First-principles data

| Formula | Symmetry | Method | Real relative permittivity (n² − k²) at 633 nm | Imaginary permittivity ε″ at 633 nm |
|---|---|---|---|---|
| Ca3Au4Zn4 | Immm | r²SCAN | -18 | 14 |
| tetragonal Ca₂AgBi | P4/mmm | r2SCAN+rVV10 | -1.4 | 11 |
| rhombohedral InHf₄Te₈ | R3̄m | r2SCAN+rVV10 | 1.9 | 11 |
| tetragonal HfPdCuSi₂ | I4̄m2 | r²SCAN | 7.8 | 20 |